1. theta-CuGa2: LDA electronic DOS in a window of about ±0.2 eV centered on the Fermi energy 0.250 states/eV per atom, average electron speed at the Fermi level 10.88 10⁵ m/s
2. rocksalt MnS, fixed MnSe cell: PBEsol electronic DOS in a window of about ±0.2 eV centered on the Fermi energy 0.454 states/eV per atom, average electron speed at the Fermi level 4.791 10⁵ m/s, near-EF spin polarization 13.60 %, largest local magnetic moment (spin contribution) 4.256 μ_B; vs measured: unstrained MnS (α, Fm-3m): ordered moment = 5 μB (for Mn, 4.2 K)
3. TiMo3N2 (Imm2), +2.25% shear strain between [010] and [100]: r2SCAN electronic DOS in a window of about ±0.2 eV centered on the Fermi energy 0.343 states/eV per atom, total energy per atom referenced to zero strain 3.306 meV atom⁻¹, σ_shear 3.979 GPa
4. GePdPtSi (#11): AM05 electronic DOS in a window of about ±0.2 eV centered on the Fermi energy 0.264 states/eV per atom
5. CrMoO6 (#123): PW91+U electronic DOS in a window of about ±0.2 eV centered on the Fermi energy 0.469 states/eV per atom, largest local magnetic moment (spin contribution) 1.225 μ_B
6. B2Co3Y (#191): PBE electronic DOS in a window of about ±0.2 eV centered on the Fermi energy 0.580 states/eV per atom
7. HfTi3NbN5 (I4mm): LAK electronic DOS in a window of about ±0.2 eV centered on the Fermi energy 0.370 states/eV per atom
8. HfN (#194), uniaxial [0001] strain of +3.6%, laterally clamped: revPBE electronic DOS in a window of about ±0.2 eV centered on the Fermi energy 0.310 states/eV per atom, total energy per atom referenced to zero strain 23.46 meV atom⁻¹, longitudinal stress in uniaxial tension (+) or compression (−) 17.01 GPa
9. AuCuSn8 (#21), +0.5% equibiaxial strain in (001): PBE electronic DOS in a window of about ±0.2 eV centered on the Fermi energy 0.449 states/eV per atom, total energy per atom referenced to zero strain 0.163 meV atom⁻¹
10. InLiO (#123): WC (remark: doubtful) electronic DOS in a window of about ±0.2 eV centered on the Fermi energy 0.153 states/eV per atom
11. SeSn (#221): PBEsol electronic DOS in a window of about ±0.2 eV centered on the Fermi energy 0.507 states/eV per atom, average electron speed at the Fermi level 7.699 10⁵ m/s, relative energy (rocksalt phase = 0) 215.4 meV atom⁻¹
12. AlCuO2 (#123): r2SCAN electronic DOS in a window of about ±0.2 eV centered on the Fermi energy 0.189 states/eV per atom, average electron speed at the Fermi level 1.775 10⁵ m/s
13. B2 YZn (Pm-3m): PBE (remark: doubtful) electronic DOS in a window of about ±0.2 eV centered on the Fermi energy 1.140 states/eV per atom, average electron speed at the Fermi level 3.027 10⁵ m/s
14. KCdI3 (Pm-3m), at 8 GPa: PBEsol electronic DOS in a window of about ±0.2 eV centered on the Fermi energy 0.151 states/eV per atom
15. L12-ordered Au3Cu, uniaxial [001] strain of +2%, laterally clamped: r²SCAN+D4 (remark: doubtful) electronic DOS in a window of about ±0.2 eV centered on the Fermi energy 0.318 states/eV per atom
16. CrH2 (Fm-3m), on the lattice of VH2: PBEsol electronic DOS in a window of about ±0.2 eV centered on the Fermi energy 0.656 states/eV per atom, average electron speed at the Fermi level 2.908 10⁵ m/s, near-EF spin polarization 33.49 %, largest local magnetic moment (spin contribution) 1.054 μ_B
17. N2SiZn (#187), P = 3 GPa: r²SCAN+rVV10 electronic DOS in a window of about ±0.2 eV centered on the Fermi energy 0.361 states/eV per atom, average electron speed at the Fermi level 3.804 10⁵ m/s
18. ReS4Ta (#187): PW91 electronic DOS in a window of about ±0.2 eV centered on the Fermi energy 0.655 states/eV per atom, near-EF spin polarization 12.91 %, largest local magnetic moment (spin contribution) 0.311 μ_B
19. Al2As2Na (#166), fixed NaSn2As2 cell: optB88-vdW electronic DOS in a window of about ±0.2 eV centered on the Fermi energy 0.292 states/eV per atom
20. CoNiSi6V (#107), +3% equibiaxial strain in (001): PBE electronic DOS in a window of about ±0.2 eV centered on the Fermi energy 0.387 states/eV per atom, total energy per atom referenced to zero strain 14.46 meV atom⁻¹, mean biaxial stress (tension positive) 5.256 GPa
21. rock-salt InAs (Fm-3m): r2SCAN electronic DOS in a window of about ±0.2 eV centered on the Fermi energy 0.535 states/eV per atom, average electron speed at the Fermi level 8.007 10⁵ m/s
22. AgCd2Rh (#225): SCAN electronic DOS in a window of about ±0.2 eV centered on the Fermi energy 0.431 states/eV per atom, average electron speed at the Fermi level 7.590 10⁵ m/s
23. Se4SnZr, free-standing 2D crystal, biaxial in-plane strain ε = -2.4%: r2SCAN electronic DOS in a window of about ±0.2 eV centered on the Fermi energy 0.132 states/eV per atom, total energy per atom referenced to zero strain 12.27 meV atom⁻¹, average in-plane stress σ2D (+ tensile, − compressive) -2.040 N/m
24. AuO2 (#63): LDA electronic DOS in a window of about ±0.2 eV centered on the Fermi energy 0.769 states/eV per atom
25. Ir4SiPd (P-6m2): r2SCAN electronic DOS in a window of about ±0.2 eV centered on the Fermi energy 0.771 states/eV per atom
26. WGeSi (I4mm), +1.5% biaxial strain in the (100) plane: PBE+SOC electronic DOS in a window of about ±0.2 eV centered on the Fermi energy 0.200 states/eV per atom, average electron speed at the Fermi level 4.509 10⁵ m/s
27. CdPt7 (Fm-3m), on the lattice of GaPt7: WC (remark: doubtful) electronic DOS in a window of about ±0.2 eV centered on the Fermi energy 1.034 states/eV per atom
28. O3RuSr (#140), uniaxial [100] strain of +3.6%, laterally clamped: PBEsol electronic DOS in a window of about ±0.2 eV centered on the Fermi energy 0.573 states/eV per atom, near-EF spin polarization -20.82 %, largest local magnetic moment (spin contribution) 1.120 μ_B, total energy per atom referenced to zero strain 11.98 meV atom⁻¹, longitudinal stress in uniaxial tension (+) or compression (−) 9.023 GPa; vs measured: unstrained O3RuSr (perovskite, Pnma): ordered moment = 1.4 μB (for Ru, neutron diffraction)
29. BiMn (#194), +2.4% equibiaxial strain in (0001): LDA electronic DOS in a window of about ±0.2 eV centered on the Fermi energy 0.613 states/eV per atom, average electron speed at the Fermi level 4.649 10⁵ m/s, near-EF spin polarization -0.02 %, largest local magnetic moment (spin contribution) 3.297 μ_B; vs measured: unstrained BiMn (low-temperature phase, NiAs type, P63/mmc): ordered moment = 4 μB (for Mn, 10 K, neutron diffraction)
30. Pd3Ti2 (#63), +3.6% [010]/[001] shear strain: PBE electronic DOS in a window of about ±0.2 eV centered on the Fermi energy 0.821 states/eV per atom
31. L12 TiZn3 (Pm-3m): WC electronic DOS in a window of about ±0.2 eV centered on the Fermi energy 0.757 states/eV per atom, average electron speed at the Fermi level 3.684 10⁵ m/s, VRH shear modulus G 56.25 GPa, VRH Young's modulus 146.3 GPa, elastic stiffness constant C11 155.9 GPa, elastic stiffness constant C12 105.7 GPa
32. Ga-I, +3.6% equibiaxial strain in (100), other strain components zero: PBE electronic DOS in a window of about ±0.2 eV centered on the Fermi energy 0.248 states/eV per atom, total energy per atom referenced to zero strain 16.26 meV atom⁻¹, mean biaxial stress (tension positive) 3.177 GPa